Calculations on an O vacancy decorated with 2 H near the interface of amorphous SiO2 on amorphous InGaZnO4 (model no. 2) (2.3 Å from interface 1 on the amorphous InGaZnO4 side) with HSE (remark: one site in one model; one charge is only metastable; the glass itself may hold the carrier; the passivant doesn't stay bonded at the defect; the defect moves or rebonds away from this site; an unsure charge correction; its depth differs with its charge; this method missed its lab check) yield an Et − Ev (+4/+2), a-InGaZnO4 of 3.40 eV and an Et − Ev (+4/0), a-InGaZnO4 of 3.08 eV. With PBEsol on HSE06 geometries, we obtain for a C_{O} center in zincite (ZnO) (charge 0, spin 1, about C1 symmetry, nucleus: O with 4 Zn at 1.98 to 2.01 Å, 3.15 Å from the atom with the most spin) (remark: the sign means little, as η is near 1) a nuclear quadrupole coupling constant of ¹⁷O of -0.36 MHz. With RPBE//r²SCAN+rVV10, we obtain for the removal of one surface atom as AlF3(g) on initially clean α-Al2O3(0001) surface with 2.9 O atoms per nm² each replaced by 2 F (1.37 nm² surface cell) (remark: not checked against measurements; an upper bound) an E_removal (easiest site found, any ligands from the surface) of 4.31 eV. With r²SCAN+rVV10, we obtain for HBr adsorbed on Ru(0001), with a full layer of H in fcc hollows (coverage 0.99 per nm², intact) a shortest nonbonded distance from H of the adsorbed species to Ru of the substrate surface of 2.69 angstrom and a maximum change in Br–H bond length upon adsorption of 0.014 angstrom. With HSE, we obtain for an As_{Hf} center in baddeleyite-type HfO2 (charge 0, spin 1/2, about C1 symmetry, nucleus: O with 1 As at 1.81 Å and 2 Hf at 2.12 to 2.14 Å, 1.81 Å from the atom with the most spin) (remark: this charge is never the stable one) a smallest-magnitude principal value of the ¹⁷O hyperfine tensor of 3.58 MHz, a principal component of A(¹⁷O) with the second-largest magnitude of 4.03 MHz, a principal component of A(¹⁷O) with the largest absolute value of -24.7 MHz and a core correction A1c to the ¹⁷O Fermi-contact hyperfine coupling of 7.45 MHz. With r²SCAN+rVV10, we obtain for an unsupported (111) nanosheet comprising 6 cationic layers of orthorhombic Pca21-Hf0.5Zr0.5O2 (polar c axis, layer-by-layer Hf/Zr ordering, no adsorbates) (remark: this method missed its lab check) a cation interlayer relaxation Δd_1,2 vs. bulk (counted from the P+ surface) of 0.1 %, a cation interlayer relaxation Δd_2,3 vs. bulk (counted from the P+ surface) of 0.5 %, a cation interlayer relaxation Δd_3,4 vs. bulk (counted from the P+ surface) of 0.5 %, a cation interlayer relaxation Δd_4,5 vs. bulk (counted from the P+ surface) of 0.3 % and a cation interlayer relaxation Δd_5,6 vs. bulk (counted from the P+ surface) of 0.0 %. With harmonic transition-state theory on optB88-vdW//rev-vdW-DF2, we obtain for the decomposition of surface-bound MoCl5 to surface-bound MoCl4 and Cl on Mo(110) with 10.7 coadsorbed Si atoms per nm² (surface cell area 1.12 nm²) (remark: the same calculation in rev-vdW-DF2 missed its lab check on clean surfaces' barriers; no saddle, as the path falls straight to the products; may be too fast, as any rise to the separated fragments isn't counted) a common logarithm of the reaction probability per molecule striking the surface from the gas at 300 °C of 0.0. With ωB97M-V//ωB97X-D3(BJ), we obtain for gaseous Ni(EtCp)(OH) (name: (ethylcyclopentadienyl)(hydroxo)nickel) (remark: not checked against measurements; the double hybrid and the other functionals disagree) a VEA of 0.65 eV, an adiabatic EA of 1.04 eV and a vertical photodetachment energy of the anion of 1.67 eV. Calculations on the niobium–gold neutral-atom pair in isolation (minimum-energy electronic state among those found) with scalar-relativistic r²SCAN yield an ε_HOMO(R = 0.35 Å) of -3.33 eV, an ε_HOMO(R = 0.4 Å) of -2.35 eV, an ε_HOMO(R = 0.45 Å) of -2.57 eV, an ε_HOMO(R = 0.5 Å) of -3.01 eV, an ε_HOMO(R = 0.6 Å) of -3.16 eV and an ε_HOMO(R = 0.7 Å) of -3.55 eV. Calculations on dissociative electron attachment to gas-phase CF3Cl yielding F⁻ and CF2Cl with r²SCAN-D4//ωB97X-D3(BJ) (remark: not checked against measurements) yield a thermochemical onset at 0 K of 1.80 eV. With ωB97M-V//ωB97X-D3(BJ), we obtain for the gas-phase dissociation Ru(Me-amd)2⁺ → Ru(Me-amd)⁺ + Me-amd (Me-amd: N,N'-dimethylacetamidinato) (remark: not checked against measurements; a ground state's spin is unsure) a dissociation energy (T = 0 K) of 3.96 eV. Calculations on Ti at the coincidence interface of Cu(111) with bcc Ta(110) (solute coverage 1 atom per 0.78 nm², 14:10 coincidence cell, 10.2° rotation, Ta strained 3.1% and -2.7%) with r²SCAN (remark: not checked against measurements; an idealized interface, with no sites tried inside the Ta; the conductor would break within itself first) yield a surface segregation energy of the solute at the Ta fracture surface relative to a substitutional site in bulk Cu (negative = favorable) of 0.33 eV. With DLPNO-CCSD(T)/CBS//B3LYP-D4 plus ωB97M-V/SMD solvation, we obtain for aqueous-phase Si–F scission of Si(OH)F2-F by the OH⁻ ion (3 additional explicit water molecules, 1 M etchant, associative mechanism) (remark: this method missed its lab check) a ΔG‡(25 °C, largest rise from reactants or any earlier minimum) of 59.3 kJ mol⁻¹ and a base-10 logarithm of the per-bond Eyring rate in s⁻¹ at 25 °C and an etchant concentration of 1 mol L⁻¹ of 2.4. With r²SCAN+rVV10, we obtain for the etch step (*Ge)2(*GeH)SiH + HCl(g) → (*Ge)2SiHCl + *GeH2 (HCl breaking the Si-Ge dimer bond) on H-terminated Si0.5Ge0.5(100)-(2×1) surface with one H per dimer atom (initial first coordination shell of one Si: H at 1.49 Å and Ge at 2.38, 2.39, 2.44 Å, in-plane cell area 1.22 nm²) (remark: one random arrangement of the alloy) a length of the Si–Cl bond formed in the reaction, in the product geometry of 2.07 angstrom and a length of the Ge–H bond formed in the reaction, in the product geometry of 1.52 angstrom. Calculations on the 180° domain wall on (010) in polar orthorhombic (Pca21) ZrO2 (same tetragonal pattern in both domains, no polar-layer offset, 0% strain along a and -1.5% along b, both perpendicular to the polarization) with HSE06 on r²SCAN+rVV10 geometries (remark: not checked against measurements) yield a calculated E_gap (of a single domain, on the supercell's k-mesh) of 5.50 eV, a calculated E_gap (with the walls, on the supercell's k-mesh) of 5.43 eV, a VBM position relative to the single-domain VBM of 0.09 eV and a CBM relative to the single-domain CBM of 0.02 eV. With DD-PBE0 on r²SCAN+rVV10 geometries, we obtain for perovskite SrTiO3 with 1 Hf for Ti in 4 formula units ((111) film clamped to the lattice of SrRuO3, space group P1) (remark: not checked against measurements; for one orientation of the dopants) a calculated E_gap of 3.70 eV.